ZrRuZn$_2$ [P4/mmm]
functional: PET-OMat-S (machine-learned potential)
lowest optical phonon at the zone centre (negative if imaginary): 76.57 cm⁻¹